formula	system	theory	remark	result
reaction CHCHCCHO* + O* → CHCHCCO* + OH* on the Rh(100) surface	-	harmonic transition-state theory on RPBE//rev-vdW-DF2	-	log10 of the site-normalized forward rate constant in s⁻¹ at unit coverages, 200 °C -1.5; log10 of the site-normalized forward rate constant in s⁻¹ at unit coverages, 300 °C 1.0; log10 of the site-normalized forward rate constant in s⁻¹ at unit coverages, 400 °C 2.8; log₁₀(k_−1/s⁻¹), reverse step, per site with θ = 1 for each reacting adsorbate, T = 300 °C -1.5
cyclo[C(CH3)CH(O)CHCHCH]* + * → cyclo[C(CH3)CH(O)CHCCH]* + H* over Ir(100)	-	harmonic transition-state theory on rev-vdW-DF2	this method missed its lab check on barriers	log10 kf(200 °C) in s⁻¹ 5.9; log10 kf(300 °C) in s⁻¹ 7.2; log10 kf(400 °C) in s⁻¹ 8.2; log₁₀(k_−1/s⁻¹), reverse step, per site with θ = 1 for each reacting adsorbate, T = 300 °C 8.0
elementary step CH3CH2I* ⟶ CH2CH2I* + H* on a Ru(0001) surface precovered with 2,4-dimethylpentadienyl (C7H11) at 1.3 nm⁻²	1.59 nm² cell, dmpd: 2,4-dimethylpentadienyl	harmonic transition-state theory on RPBE//rev-vdW-DF2	the saddle is mainly another motion than the bond's breaking; may be too fast, as any rise to the separated fragments isn't counted; a reactant or product has no intact minimum; further bonds break past the saddle	log10 kf(200 °C) in s⁻¹ 10.8; log10 kf(300 °C) in s⁻¹ 11.1; log10 kf(400 °C) in s⁻¹ 11.4